Calculations on rhombohedral lead selenohypodiphosphate (R-3) with r2SCAN+rVV10 yield a hole effective mass in the heaviest direction of 0.76 m0, an energy separation to the next band at the valence band maximum of 0.44 eV, a smallest vertical gap to the next band up among states near the conduction band edge of 0.80 eV, a minimum VB1–VB2 splitting over states near the VBM of 0.26 eV and an average in-plane mh* of 0.76 m0.
With phonons alone in PBEsol, at 300 K, we obtain for orthorhombic Ca2 Li1 N2 Ni1 (Pmmm) an electron MFP at 300 K of 84.7 nm.
Calculations on rhombohedral Ge5 Li5 Mg3 Pd5 (R3m) (compare: mixture) with DFT (LDA) yield a volume V calculated within the local density approximation (LDA) of 14.80 A^3/atom and an E_f (LDA) of -0.567 eV/atom.
With r2SCANh, we obtain for monoclinic Na1 P1 Se2 (Pm) a formation enthalpy of -0.56 eV/atom.
With hybrid DFT (HSE06), we obtain for NaLiTe (F-43m) a calculated energy band gap of 3.35 eV.
Calculations on orthorhombic Ba1 Bi1 Pb1 Sn1 (Pmmm) with r2SCAN+rVV10 yield a net spin moment of 0.00 μB per atom.
With r2SCAN+rVV10, we obtain for orthorhombic S1 Se1 Si1 (Pna2_1) a calculated energy band gap of 2.76 eV.
With r2SCAN+rVV10, we obtain for tetragonal H8 K3 Pt2 (P4/mmm) a ratio of the highest to the intermediate plasma energy ħω_p of 17.4.